Relaxed structures from a DFT study of these cases:
- an O vacancy with added Se near the interface of amorphous Al2O3 on amorphous InGaZnO4
- an O vacancy near the interface of amorphous Al2O3 on amorphous InGaZnO4

They can include metastable forms and reference structures, such as a clean host or a free molecule. Learned potentials proposed many of the starting structures, and made any amorphous part.

A periodic cell (Al52Ga20In20O157SeZn20, charge +1, net moment 1 μB), relaxed in r2SCAN:
270
Lattice="11 0 0 0 11 0 0 0 25.6374" pbc="T T T"
O 7.545 9.484 0.221
O 0.259 9.915 0.216
Ga 8.295 3.733 0.281
In 2.558 3.955 0.485
Zn 6.939 0.259 0.697
Zn 3.541 0.55 0.68
O 5.697 7.196 0.673
Ga 5.682 5.306 1.048
In 9.39 9.102 1.008
O 8.962 5.308 1.071
In 10.931 6.144 1.133
In 3.573 7.517 1.085
O 1.382 7.726 1.141
O 5.807 3.243 1.159
O 3.828 5.387 1.332
O 9.081 2.649 1.59
Zn 10.982 2.904 1.612
O 0.398 0.975 1.72
O 3.088 2.199 1.671
O 3.295 9.889 1.689
Zn 1.425 9.66 1.811
O 0.918 4.49 2.147
O 5.793 0.306 2.385
O 8.736 10.633 2.413
Ga 5.731 2.143 2.55
O 9.598 7.554 2.491
O 6.388 5.578 2.839
Zn 8.426 5.824 2.902
Ga 10.309 0.337 3.032
O 4.293 7.735 3.081
O 0.33 9.752 3.449
Ga 2.824 2.042 3.457
Zn 8.825 2.918 3.465
In 4.203 9.922 3.565
O 1.008 6.728 3.686
O 7.115 2.169 3.791
O 4.572 2.732 3.898
Zn 4.961 4.745 3.919
Ga 1.286 4.898 3.943
Ga 10.684 7.989 3.914
In 7.328 10.954 4.074
O 9.407 4.572 4.209
Zn 2.839 7.128 4.192
In 6.038 7.364 4.248
O 1.582 3.048 4.296
O 2.874 0.469 4.423
O 10.056 1.483 4.452
O 3.182 5.216 4.538
O 5.973 9.433 4.51
O 7.942 6.922 4.937
O 2.861 8.85 5.049
Zn 1.438 10.131 5.033
Ga 5.811 2.525 5.436
O 8.7 10.083 5.432
O 6.218 4.337 5.485
Zn 0.115 2.943 5.574
O 10.658 8.181 5.713
O 6.661 0.988 5.911
O 0.842 4.944 5.908
In 8.365 5.038 5.917
O 5.051 6.884 6.078
In 2.782 4.121 6.35
In 9.716 0.555 6.432
In 8.67 8.25 6.506
Zn 2.867 0.968 6.611
O 4.23 2.482 6.556
Zn 0.345 6.622 6.71
O 0.717 10.759 6.712
In 3.807 8.333 6.841
O 1.57 2.481 7.019
O 9.756 2.656 6.993
O 4.124 10.477 7.11
Zn 5.754 5.455 7.243
O 9.451 6.366 7.334
O 1.735 7.766 7.619
In 6.437 10.85 7.566
O 7.505 4.502 7.748
O 7.082 8.826 7.722
Ga 0.813 9.365 7.929
O 4.023 4.657 7.989
O 8.475 0.474 8.151
In 8.116 2.62 8.512
Ga 4.418 2.675 8.477
O 6.127 1.994 8.615
In 0.263 2.984 8.605
O 10.144 9.168 8.726
O 4.184 8.435 8.901
Zn 8.611 5.591 8.977
Ga 3.894 10.386 8.999
O 3.316 1.235 9.077
O 5.981 6.132 9.262
O 2.003 9.865 9.324
In 6.266 8.206 9.529
O 5.699 10.529 9.544
O 9.534 3.873 9.601
O 10.958 1.231 9.679
Zn 2.433 7.888 9.738
O 1.657 3.916 9.812
Ga 4.449 5.292 9.771
In 9.389 10.968 10.024
Zn 1.677 0.57 10.121
O 4.424 3.472 10.23
O 8.496 7.055 10.25
Ga 10.061 8.028 10.218
O 0.663 7.166 10.385
Zn 6.174 1.249 10.481
O 8.132 1.594 10.59
O 3.441 6.467 10.79
Ga 2.83 3.021 11.062
In 1.179 5.405 11.246
O 9.881 9.456 11.436
O 5.898 8.689 11.492
In 9.335 2.99 11.617
O 2.172 1.455 11.729
O 3.375 9.254 11.914
Zn 7.798 6.383 11.991
Ga 4.445 7.543 12.06
O 5.428 1.081 12.205
O 2.512 4.272 12.337
O 10.799 4.308 12.324
O 8.135 4.543 12.434
Zn 5.078 10.244 12.369
O 10.152 1.35 12.825
O 6.008 6.696 12.831
Se 5.397 4.227 12.941
Ga 0.998 1.258 13.133
Ga 9.889 8.927 13.248
O 8.451 7.756 13.316
Ga 2.292 9.012 13.378
O 0.593 8.079 13.549
Ga 5.962 2.068 13.639
O 3.355 7.263 13.595
Zn 3.358 5.251 13.712
Ga 6.709 8.149 13.867
O 1.457 10.675 13.912
Al 0.237 4.089 14.01
O 7.757 2.378 14.052
Al 8.1 4.149 14.142
O 6.224 9.941 14.063
O 1.077 2.605 14.352
O 1.297 5.419 14.417
O 9.575 9.948 14.722
In 9.292 1.056 14.841
O 9.69 4.027 14.9
Al 0.736 6.997 14.984
O 7.462 5.515 15.1
O 3.149 9.245 15.101
O 5.291 1.424 15.279
O 5.701 7.55 15.414
Al 3.709 7.566 15.523
O 4.022 5.733 15.564
Al 6.152 10.856 15.595
Al 1.951 10.418 15.667
O 10.201 7.203 15.781
O 3.026 3.423 15.897
Al 5.774 5.687 15.863
O 7.769 0.287 16.199
Al 1.39 2.504 16.168
Al 2.354 5.085 16.209
Al 8.607 6.47 16.184
O 2.022 7.001 16.158
O 2.259 0.985 16.302
Al 9.815 8.971 16.27
O 10.53 1.874 16.393
Al 4.548 2.707 16.396
O 8.132 8.226 16.386
O 0.524 9.612 16.4
O 5.766 4.021 16.644
O 0.684 4.207 16.599
Al 9.876 3.564 16.766
O 5.527 9.779 16.829
Al 6.461 8.199 17.008
O 8.079 2.77 17.231
O 8.924 5.09 17.266
O 6.675 6.311 17.413
O 4.064 7.721 17.429
Al 7.258 4.276 17.621
O 2.736 10.163 17.735
Al 7.873 1.115 17.769
O 4.312 1.883 17.92
Al 4.228 9.373 17.939
O 2.59 5.201 17.974
Al 1.008 9.557 18.111
Al 2.648 1.023 18.181
O 1.52 2.46 18.163
Al 2.719 6.906 18.324
O 10.105 9.047 18.435
O 10.254 3.42 18.611
Al 1.124 4.28 18.555
O 6.489 0.504 18.692
O 9.313 0.757 18.735
O 1.349 7.958 18.686
Al 10.877 1.747 18.796
O 6.723 8.466 18.766
O 0.821 0.129 18.907
O 0.078 5.711 18.894
Al 9.429 4.996 19.25
Al 7.182 6.74 19.191
Al 10.668 7.389 19.291
O 7.421 4.689 19.35
O 8.914 6.8 19.36
Al 5.12 1.485 19.492
Al 9.474 10.246 19.64
O 4.564 9.362 19.702
Al 6.388 9.948 19.849
O 3.361 0.863 19.908
O 3.444 6.769 19.968
O 1.834 4.216 20.326
O 5.932 6.368 20.393
O 5.956 2.784 20.471
O 8.006 10.143 20.539
O 0.416 1.845 20.551
Al 0.955 0.132 20.778
Al 6.122 4.599 20.8
Al 4.829 7.747 20.774
O 5.582 0.341 20.931
O 2.08 9.737 20.89
O 9.738 4.692 20.979
Al 2.92 5.452 21.009
O 0.061 7.451 21.025
Al 3.76 10.46 20.998
O 10.435 10.278 21.087
Al 1.293 2.997 21.477
O 6.203 8.762 21.506
O 4.344 4.556 21.633
Al 6.579 1.657 21.827
Al 0.044 5.753 21.825
Al 1.658 8.13 21.767
O 3.611 8.238 22.04
O 1.817 6.259 22.139
O 8.241 2.324 22.25
Al 7.593 9.602 22.171
O 7.161 4.831 22.315
Al 8.838 4.162 22.406
O 2.67 2.419 22.503
O 0.978 0.388 22.592
O 0.446 3.974 22.64
O 3.866 10.927 22.797
Al 4.111 3.353 22.912
Al 10.59 10.181 22.891
O 9.052 9.054 23.03
O 7.014 0.104 23.057
O 5.586 2.384 23.14
O 9.79 5.899 23.134
Al 2.452 0.83 23.326
O 0.752 8.796 23.282
Al 6.566 5.753 23.708
O 5.012 6.434 23.653
Al 4.142 7.911 23.655
Al 9.277 7.429 23.773
Al 5.356 10.833 23.765
Al 8.654 1.668 23.862
O 9.967 0.511 24.202
O 9.298 3.511 24.2
O 7.574 7.15 24.205
Al 0.078 3.952 24.32
O 5.355 9.126 24.266
O 4.033 3.471 24.684
O 2.836 8.078 24.8
O 2.138 0.539 24.993
Al 5.692 2.649 25.018
Al 1.042 8.383 25.013
O 6.684 4.601 25.093
O 7.48 1.955 25.192
O 0.991 5.164 25.198
O 10.258 7.655 25.241
Al 6.549 8.213 25.2
O 5.192 0.81 25.258
O 0.583 2.591 25.332
Al 0.419 0.755 25.478

A periodic cell (Al52Ga20In20O157SeZn20, charge +1, net moment 1 μB), relaxed in r2SCAN:
270
Lattice="11 0 0 0 11 0 0 0 25.6374" pbc="T T T"
O 7.543 9.487 0.215
O 0.256 9.921 0.216
Ga 8.286 3.744 0.301
In 2.548 3.955 0.493
Zn 6.962 0.27 0.712
Zn 3.55 0.546 0.688
O 5.669 7.195 0.661
In 9.385 9.096 1.021
Ga 5.675 5.306 1.06
O 8.932 5.33 1.072
In 10.912 6.144 1.131
In 3.545 7.502 1.11
O 1.363 7.726 1.148
O 5.824 3.246 1.164
O 3.821 5.378 1.338
O 9.096 2.666 1.598
O 0.4 0.976 1.727
O 3.108 2.196 1.675
Zn 0 2.913 1.657
O 3.284 9.882 1.689
Zn 1.413 9.653 1.822
O 0.925 4.526 2.143
O 5.784 0.302 2.38
O 8.72 10.643 2.39
O 9.611 7.549 2.503
Ga 5.709 2.141 2.554
O 6.371 5.576 2.847
Zn 8.417 5.824 2.922
Ga 10.297 0.331 3.026
O 4.257 7.717 3.106
Ga 2.818 2.047 3.462
Zn 8.814 2.913 3.48
O 0.323 9.748 3.462
In 4.196 9.908 3.56
O 7.098 2.163 3.794
O 1.026 6.728 3.756
O 4.561 2.725 3.913
Zn 4.949 4.736 3.943
Ga 10.682 7.98 3.943
Ga 1.3 4.886 3.964
In 7.311 10.943 4.077
O 1.494 3.013 4.206
O 9.383 4.575 4.219
Zn 2.852 7.119 4.3
In 6.021 7.354 4.26
O 2.888 0.472 4.441
O 10.021 1.468 4.441
O 5.951 9.424 4.527
O 3.172 5.179 4.594
O 7.923 6.916 4.946
Zn 1.443 10.128 5.035
O 2.897 8.877 5.111
Ga 5.823 2.509 5.445
O 8.692 10.033 5.391
O 6.201 4.331 5.499
Zn 0.136 2.903 5.577
O 10.643 8.162 5.748
O 6.669 0.966 5.926
O 0.855 4.892 5.946
In 8.312 5.022 5.922
O 5.026 6.861 6.095
In 9.685 0.515 6.393
Zn 2.933 0.956 6.535
In 2.808 4.14 6.468
In 8.635 8.239 6.528
O 4.259 2.462 6.587
Zn 0.305 6.573 6.699
O 0.688 10.746 6.699
In 3.886 8.369 6.889
O 1.611 2.419 6.986
O 9.769 2.601 6.99
O 4.171 10.511 7.248
Zn 5.703 5.436 7.299
O 9.408 6.341 7.34
O 1.75 7.735 7.582
In 6.402 10.844 7.616
O 7.464 4.436 7.772
O 7.034 8.837 7.76
Ga 0.795 9.334 7.877
O 8.462 0.437 8.134
O 4.074 4.569 8.126
In 8.115 2.573 8.496
Ga 4.448 2.667 8.521
O 6.117 1.845 8.62
In 0.271 2.885 8.571
O 10.127 9.117 8.685
Zn 8.589 5.549 8.966
O 4.191 8.427 8.99
Ga 3.878 10.363 9.137
O 6 6.174 9.223
O 3.368 1.244 9.288
O 1.973 9.826 9.306
Zn 2.359 7.732 9.537
O 9.553 3.847 9.569
In 6.295 8.198 9.619
O 1.738 3.736 9.741
O 10.896 1.223 9.781
O 5.691 10.378 9.843
In 9.338 10.902 9.989
Ga 4.705 5.219 10.095
Zn 1.6 0.488 10.16
O 8.428 7.068 10.222
Ga 10.052 7.965 10.163
O 0.613 7.038 10.305
O 4.606 3.371 10.352
Zn 6.163 1.255 10.515
O 8.109 1.562 10.601
O 3.351 6.423 10.702
Ga 2.924 2.853 11.005
In 1.218 5.254 11.096
O 9.886 9.39 11.4
In 9.382 2.936 11.557
O 2.167 1.358 11.761
O 5.735 5.52 11.853
Zn 7.77 6.263 11.902
O 3.326 9.297 11.924
Ga 4.135 7.536 11.979
O 5.847 8.28 12.007
O 5.31 1.127 12.203
O 2.605 4.204 12.206
O 10.861 4.213 12.261
O 8.215 4.494 12.416
Zn 5.01 10.259 12.364
O 10.148 1.349 12.872
Ga 0.993 1.269 13.15
O 8.322 7.73 13.213
Ga 9.837 8.878 13.187
Se 5.435 4.445 13.3
Ga 2.209 9.085 13.39
O 0.564 8.089 13.526
Ga 5.985 2.052 13.58
O 3.314 7.208 13.579
Zn 3.173 5.192 13.697
Ga 6.705 8.392 13.787
Al 0.213 4.058 13.96
O 6.265 10.161 14.034
O 1.431 10.702 13.976
O 7.731 2.383 14.054
Al 8.107 4.158 14.122
O 1.247 5.412 14.338
O 1.111 2.625 14.354
O 9.53 9.926 14.645
In 9.303 1.067 14.84
O 9.695 3.984 14.886
Al 0.712 6.978 14.936
O 7.546 5.577 15.066
O 3.135 9.242 15.066
O 5.727 7.59 15.224
O 5.293 1.517 15.261
Al 3.683 7.566 15.488
O 4.036 5.774 15.592
Al 6.165 10.965 15.619
O 10.188 7.224 15.739
Al 1.978 10.435 15.722
Al 5.816 5.716 15.763
O 3.046 3.472 15.879
O 2 6.996 16.101
O 7.798 0.313 16.212
Al 1.405 2.536 16.165
Al 2.379 5.12 16.242
Al 8.6 6.513 16.201
Al 9.818 8.996 16.188
O 2.293 1.027 16.304
O 10.553 1.888 16.401
Al 4.555 2.755 16.407
O 8.144 8.285 16.366
O 0.496 9.657 16.403
O 5.802 4.056 16.576
O 0.704 4.244 16.592
Al 9.895 3.584 16.754
O 5.513 9.803 16.762
Al 6.465 8.24 16.951
O 8.093 2.779 17.23
O 8.928 5.105 17.248
O 6.684 6.381 17.326
O 4.074 7.745 17.385
Al 7.272 4.283 17.587
O 2.733 10.167 17.676
Al 7.897 1.132 17.788
O 4.328 1.927 17.923
Al 4.238 9.395 17.918
O 2.601 5.236 17.995
Al 0.986 9.574 18.119
Al 2.649 1.05 18.183
O 1.537 2.5 18.158
Al 2.755 6.936 18.347
O 10.138 9.071 18.489
O 10.264 3.446 18.599
Al 1.123 4.312 18.563
O 6.488 0.514 18.666
O 9.333 0.776 18.749
O 1.371 7.972 18.662
O 6.706 8.499 18.719
Al 10.893 1.772 18.787
O 0.861 0.166 18.894
O 0.073 5.741 18.878
Al 9.427 5.025 19.233
Al 7.169 6.772 19.151
O 7.398 4.73 19.303
O 8.905 6.828 19.32
Al 10.672 7.415 19.288
Al 5.134 1.505 19.492
O 4.556 9.378 19.683
Al 9.477 10.266 19.661
Al 6.384 9.96 19.841
O 3.375 0.874 19.889
O 3.453 6.792 19.983
O 1.822 4.248 20.333
O 5.933 6.394 20.366
O 0.427 1.871 20.541
O 5.979 2.801 20.463
O 8 10.156 20.533
Al 0.961 0.16 20.782
Al 6.122 4.622 20.789
Al 4.832 7.764 20.789
O 5.588 0.358 20.913
O 2.077 9.758 20.879
O 9.728 4.72 20.96
Al 2.919 5.472 21.021
O 0.066 7.471 21.017
Al 3.762 10.474 20.996
O 10.438 10.317 21.1
Al 1.287 3.021 21.484
O 6.203 8.78 21.483
O 4.345 4.566 21.618
Al 6.587 1.671 21.838
Al 0.038 5.776 21.823
Al 1.655 8.157 21.776
O 3.609 8.273 22.044
O 1.815 6.283 22.145
Al 7.588 9.621 22.171
O 8.249 2.344 22.257
O 7.16 4.854 22.3
Al 8.845 4.196 22.407
O 2.668 2.449 22.503
O 0.99 0.416 22.589
O 0.422 3.991 22.64
O 3.871 10.956 22.788
Al 4.116 3.376 22.916
Al 10.593 10.211 22.903
O 6.995 0.113 23.043
O 9.048 9.074 23.025
O 5.59 2.409 23.136
O 9.767 5.926 23.111
Al 2.459 0.858 23.333
O 0.753 8.822 23.283
O 5.002 6.441 23.606
Al 6.556 5.761 23.705
Al 4.129 7.916 23.664
Al 9.259 7.449 23.773
Al 5.351 10.841 23.774
Al 8.68 1.713 23.876
O 9.979 0.535 24.201
O 9.301 3.536 24.208
O 7.557 7.163 24.201
Al 0.083 3.953 24.331
O 5.345 9.132 24.263
O 4.03 3.481 24.686
O 2.824 8.069 24.807
O 2.145 0.549 24.995
Al 5.696 2.663 25.021
Al 1.033 8.388 25.018
O 6.669 4.605 25.084
O 7.489 1.966 25.193
O 0.985 5.179 25.189
O 10.249 7.662 25.234
Al 6.536 8.222 25.208
O 5.196 0.823 25.257
O 0.593 2.601 25.347
Al 0.429 0.763 25.496

A periodic cell (Al52Ga20In20O157SeZn20), relaxed in r2SCAN:
270
Lattice="11 0 0 0 11 0 0 0 25.6374" pbc="T T T"
O 7.595 9.492 0.244
Ga 8.293 3.735 0.288
O 0.284 9.915 0.26
In 2.578 3.926 0.502
Zn 6.9 0.251 0.632
Zn 3.638 0.486 0.683
O 5.721 7.181 0.666
O 8.993 5.31 1.04
Ga 5.695 5.288 1.081
In 3.586 7.499 1.089
O 1.396 7.7 1.146
In 9.418 9.079 1.102
O 5.88 3.227 1.185
In 10.967 6.126 1.159
O 3.843 5.371 1.344
O 3.11 2.175 1.606
O 9.041 2.627 1.582
Zn 10.935 2.862 1.633
O 3.352 9.744 1.571
O 0.426 0.958 1.751
Zn 1.488 9.628 1.84
O 5.612 0.291 2.142
O 0.908 4.416 2.161
Ga 5.745 2.058 2.543
O 9.66 7.494 2.55
O 8.812 10.506 2.592
O 6.398 5.54 2.873
Zn 8.447 5.768 2.873
Ga 10.395 0.282 3.096
O 4.35 7.689 3.091
Ga 2.84 1.948 3.384
In 4.388 9.871 3.418
Zn 8.762 2.788 3.475
O 0.409 9.679 3.482
O 1.075 6.637 3.699
O 7.077 1.933 3.838
O 4.57 2.636 3.878
Zn 4.954 4.662 3.952
Ga 1.262 4.772 3.952
Ga 10.785 7.917 3.97
O 2.965 0.286 4.114
O 9.278 4.494 4.15
Zn 2.919 7.033 4.242
In 6.118 7.344 4.237
O 1.601 2.869 4.329
O 9.961 1.441 4.42
O 6.184 9.428 4.36
In 7.636 10.92 4.426
O 3.141 5.084 4.54
Zn 1.656 10.11 4.947
O 7.978 6.899 5.027
O 2.985 8.745 5.12
Ga 5.707 2.294 5.469
O 6.139 4.119 5.488
Zn 0.017 2.618 5.613
O 0.7 4.692 5.813
O 10.771 8.04 5.784
In 8.307 4.956 5.881
O 8.901 10.075 5.851
O 5.062 6.71 5.966
O 6.68 0.892 6.128
In 2.66 3.83 6.238
O 4.083 2.191 6.516
Zn 0.343 6.35 6.671
In 8.742 8.141 6.666
O 0.968 10.583 6.701
In 3.915 8.137 6.885
Zn 2.698 0.727 6.99
O 1.415 2.343 7.112
O 9.696 2.333 7.147
Zn 5.593 5.147 7.112
In 9.918 0.214 7.248
O 9.471 6.181 7.315
O 4.219 10.258 7.269
O 1.836 7.378 7.573
Ga 0.887 8.967 7.642
O 7.528 4.311 7.676
O 6.972 8.68 7.76
In 6.323 10.715 7.81
O 3.787 4.365 7.946
O 10.169 8.9 8.373
Ga 4.214 2.517 8.465
In 7.962 2.452 8.49
O 8.262 0.255 8.598
O 5.934 1.839 8.645
In 0.178 2.9 8.731
Zn 8.626 5.405 8.923
O 5.758 5.742 8.937
O 3.148 1.002 8.987
O 4.184 8.172 8.978
Ga 3.795 10.069 9.133
O 1.904 9.573 9.185
O 10.79 0.865 9.326
In 6.264 7.698 9.428
O 9.413 3.731 9.63
Ga 4.242 5.127 9.733
Zn 2.237 7.573 9.696
Zn 1.513 0.3 9.981
O 1.498 3.878 9.962
O 8.395 6.99 10.039
Ga 9.986 7.948 9.99
O 5.432 10.417 9.985
O 4.253 3.294 10.264
O 0.438 6.906 10.364
In 9.203 0.182 10.557
Zn 5.847 1.424 10.57
O 7.795 1.764 10.722
O 3.216 6.247 10.776
Ga 2.661 2.954 11.173
O 5.893 6.933 11.302
O 9.779 9.319 11.262
O 1.901 1.326 11.535
In 0.913 5.24 11.56
O 3.079 9.122 11.606
In 9.002 3.128 11.675
Zn 7.673 6.532 11.942
Ga 4.272 7.546 11.965
Zn 4.657 10.394 11.994
O 4.995 1.209 12.264
O 10.881 3.424 12.344
O 9.892 0.886 12.537
O 8.539 4.946 12.54
O 2.432 4.111 12.553
O 5.303 8.883 12.843
Se 5.665 4.371 12.949
Ga 0.72 1.281 12.955
Ga 9.813 8.915 13.102
O 8.208 7.969 13.21
Ga 2.186 9.074 13.229
O 0.517 8.191 13.396
O 3.275 7.135 13.485
Ga 5.791 2.135 13.602
Zn 3.575 5.154 13.604
O 0.404 5.571 13.617
O 7.683 2.433 13.727
O 1.453 10.75 13.762
Ga 6.689 8.737 13.954
Al 0.073 3.919 14.14
Al 7.991 4.286 14.093
O 6.849 10.562 14.256
O 0.864 2.355 14.4
In 8.792 0.794 14.467
O 9.642 9.922 14.628
Al 0.573 6.924 14.658
O 9.471 3.796 14.955
O 3.029 9.229 14.972
O 7.531 5.677 15.114
O 5.771 7.704 15.342
O 5.375 1.614 15.364
Al 3.606 7.559 15.352
O 4.109 5.786 15.522
Al 1.906 10.521 15.496
O 1.938 6.778 15.709
O 10.214 7.291 15.693
Al 6.258 0.128 15.823
O 3.08 3.46 15.803
Al 5.851 5.835 15.826
O 0.72 4.289 16.036
Al 1.383 2.505 16.136
Al 2.43 5.084 16.183
Al 8.656 6.587 16.192
Al 9.905 9.044 16.185
O 2.31 1.01 16.29
O 7.913 0.44 16.377
Al 4.608 2.865 16.426
O 8.22 8.359 16.422
O 0.563 9.72 16.375
O 10.655 1.942 16.728
O 5.823 4.173 16.66
Al 9.831 3.559 16.758
O 5.544 9.857 16.799
Al 6.545 8.315 16.968
O 8.984 5.198 17.263
O 3.923 7.766 17.313
O 8.107 2.905 17.371
O 6.718 6.449 17.402
Al 7.298 4.431 17.638
O 2.814 10.257 17.79
Al 7.977 1.264 17.913
O 4.37 2.011 17.925
O 2.529 5.281 17.925
Al 4.244 9.382 17.905
O 1.662 2.657 18.109
Al 1.084 9.678 18.076
Al 2.702 1.113 18.157
Al 2.748 6.953 18.392
O 10.203 9.173 18.485
Al 10.947 1.85 18.622
O 10.401 3.607 18.584
O 1.402 8.041 18.599
O 6.521 0.59 18.679
Al 1.183 4.353 18.729
O 6.723 8.56 18.743
O 0.907 0.261 18.861
O 9.366 0.91 18.896
O 0.168 5.839 18.931
Al 9.502 5.131 19.226
Al 7.227 6.851 19.196
O 8.971 6.929 19.335
Al 10.731 7.525 19.289
O 7.466 4.843 19.359
Al 5.163 1.588 19.49
O 4.588 9.412 19.691
Al 9.527 10.346 19.666
Al 6.411 10.033 19.84
O 3.412 0.976 19.899
O 3.488 6.805 19.987
O 1.907 4.305 20.408
O 5.976 6.47 20.406
O 0.501 1.969 20.468
O 6.032 2.876 20.455
O 8.04 10.168 20.518
Al 0.988 0.256 20.744
Al 6.185 4.693 20.813
Al 4.867 7.834 20.797
O 5.626 0.427 20.912
O 2.105 9.83 20.878
O 9.783 4.796 20.958
O 0.132 7.555 21.023
Al 3.779 10.557 20.954
Al 2.977 5.541 21.105
O 10.483 10.383 21.104
Al 1.327 3.041 21.516
O 6.218 8.853 21.519
O 4.405 4.626 21.653
Al 6.636 1.734 21.822
Al 0.073 5.848 21.829
Al 1.692 8.235 21.801
O 3.625 8.277 22.051
O 8.306 2.377 22.241
O 1.835 6.336 22.189
Al 7.643 9.654 22.159
O 7.226 4.895 22.319
Al 8.915 4.231 22.405
O 2.716 2.496 22.538
O 1.019 0.516 22.565
O 0.427 4.005 22.652
O 3.893 10.975 22.753
Al 4.167 3.419 22.93
Al 10.638 10.27 22.897
O 7.05 0.147 23.029
O 9.094 9.1 23.017
O 5.648 2.473 23.117
O 9.813 5.977 23.118
Al 2.497 0.884 23.338
O 0.797 8.898 23.305
O 5.049 6.466 23.619
Al 6.601 5.782 23.727
Al 4.16 7.929 23.669
Al 5.386 10.841 23.706
Al 9.293 7.488 23.794
Al 8.71 1.716 23.859
O 10.014 0.541 24.201
O 9.328 3.551 24.211
O 7.597 7.188 24.217
Al 0.111 3.938 24.347
O 5.375 9.151 24.278
O 4.083 3.517 24.696
O 2.837 8.041 24.787
O 2.182 0.525 24.993
Al 5.729 2.673 25.01
Al 1.056 8.401 25.034
O 6.695 4.614 25.098
O 5.203 0.85 25.153
O 7.506 1.965 25.16
O 1.023 5.148 25.218
Al 6.571 8.237 25.224
O 10.279 7.677 25.257
O 0.601 2.574 25.352
Al 0.474 0.741 25.515
